Compound & Space group & Case & Theory & Net moment [μB/atom] \\
\hline
VWSe$_{4}$ (vanadium tungsten selenide) & P$\bar{6}$m2 & at the lattice parameters of TaWSe$_{4}$ & DFT (LDA) & 0.12 \\
SrMnAsBi & I4/mmm & - & DFT-PBE & 0.00 \\